crystal, case, method, remark, Si-O distance at the transition state (a bond that the reaction forms) [Å], O-H distance at the transition state (a bond that the reaction forms) [Å], scissile O–H bond length in the transition structure [Å], scissile Si–O bond length in the transition structure [Å]
a-SiO2 with 4.1 surface OH sites per nm², "etch step (*O)3Si(OH) + HCOOH(g) → (*O)2Si(OCHO)(OH) + *OH (HCOOH breaking the Si-O back bond), at the Si atom initially coordinated to four O atoms at 1.59, 1.62, 1.64 and 1.65 Å, breaking the 1.62 Å bond, 1.45 nm² supercell", r²SCAN+rVV10, "one patch of a glass that a learned potential made; one site of one small amorphous model; the saddle may be that of another motion; the surface is metastable, as it has a lower form", 1.67, 0.97, 2.06, 2.48